First-principles data

r2SCAN shifted to the HSE06 gap run on Ba3CaLa2Cu6O13 (Cm) finished: refractive index at 589 nm nearly normal to the ab plane = 2.27, RI at 589 nm (vibration direction 3° from a) = 2.53, refractive index along the b axis at 589 nm = 2.85
r2SCAN + SOC run on cubic Tl₃PaF₈ (Pm-3m) finished: depth of the split-off band below the valence-band maximum = 0.010 eV, spin splitting ΔE_VB = 0.00 meV, VB spin-splitting coefficient α = 0.00 eV Å, spin splitting Δ_CB = 0.00 meV, conduction-band spin-splitting coefficient α = 0.00 eV Å
r2SCAN+U+rVV10 run on monoclinic MnV₅I₁₂ (C2/m) finished: abs(m_spin) on Mn (SOC) = 4.64 μ_B, abs(m_spin) on V (SOC) = 2.71 μ_B, total spin magnetization with SOC = 20.01 μB per formula unit
r2SCAN run on orthorhombic RhPd₁₄Sb (Amm2) finished: partial DOS of Rh 4d states at E_F per eV and Rh atom = 1.55, partial DOS of Pd 4d states at E_F per eV and Pd atom = 1.16, partial DOS of Sb 5s states at E_F per eV and Sb atom = 0.095, partial DOS of Sb 5p states at E_F per eV and Sb atom = 0.22
r2SCAN+rVV10 run on tetragonal CsPb₂Cl₅ finished: Pugh ratio (K/G) = 1.68, longitudinal sound velocity = 2.70 km/s, transverse wave speed c_T = 1.56 km/s, v_m = 1.73 km/s, θ_D = 166 K, amorphous limit of the lattice thermal conductivity = 0.34 W m⁻¹ K⁻¹
r2SCAN run on tetragonal MnRh₂Ir₅ (I4/mmm) finished: calculated E_g (with SOC) = 0.00 eV
r2SCAN+rVV10 run on monoclinic BaEuI₂Br₂ (P2/c) finished: absolute value of eQV_zz/h at the europium nucleus = 124 MHz, highest ν_NQR(Eu) = 36.8 MHz, iodine electric field gradient (V_zz) = 9.02 ×10²¹ V/m², electric field gradient asymmetry η at the iodine nucleus = 0.95, absolute value of eQV_zz/h at the iodine nucleus = 150 MHz, highest ν_NQR(I) = 40.0 MHz
r2SCAN run on orthorhombic BaW₂O₆(TeO₃) (Pnma) finished: Ba 5p PDOS per atom integrated over occupied states = 5.9, occupied Ba 5p band centre relative to the VBM = -10.09 eV, W 5d PDOS per atom integrated over occupied states = 3.1, occupied W 5d band centre relative to the VBM = -4.14 eV, Te 5s PDOS per atom integrated over occupied states = 1.4, occupied Te 5s band centre relative to the VBM = -7.46 eV
r2SCAN run on SrIr2Sb2 (P4/nmm) finished: calculated bandgap energy = 0.0 eV
r2SCAN run on PdAg6Au2 (C2/m) finished: ρ × λ (worst axis) = 11.2 ×10⁻¹⁶ Ω m²
HSE06 run on Mn2GeO4 (Pnma) finished: calculated lowest direct bandgap = 2.89 eV
r2SCAN run on Cs5Hg19 (I4/m) finished: mean imaginary dielectric constant ε₂ due to interband transitions at wavelengths of 800 to 2500 nm = 14
r2SCAN run on tetragonal La₅Ni₂Te (I4/mcm) finished: Te 5s PDOS per atom integrated over occupied states = 1.6, occupied Te 5s band centre relative to E_F = -12.17 eV, Te 5p PDOS per atom integrated over occupied states = 4.4, occupied Te 5p band centre relative to E_F = -4.04 eV
r2SCAN run on NiCu (P-3m1) (remark: metallic, and in good metals electrons carry most of the heat) finished: Pugh ratio (K/G) = 2.75, longitudinal sound velocity = 5.47 km/s, transverse wave speed c_T = 2.71 km/s, v_m = 3.04 km/s, θ_D = 407 K, amorphous limit of the lattice thermal conductivity = 1.2 W m⁻¹ K⁻¹
r2SCAN run on tetragonal SrCu₂GaAl (P4/nmm) finished: mean Bader basin volume V_Bader of Sr = 18.4 Å³, mean Bader basin volume V_Bader of Cu = 21.5 Å³, mean Bader basin volume V_Bader of Ga = 19.5 Å³, mean Bader basin volume V_Bader of Al = 14.3 Å³
r2SCAN+U+rVV10 shifted to the HSE06 gap run on triclinic V₆O₅F₁₉ (P1) finished: index of refraction at 46° to the b-axis for a wavelength of 589 nm = 1.74, refractive index at 589 nm normal to the ab plane = 1.89, RI at 589 nm (vibration direction 43° from a) = 1.95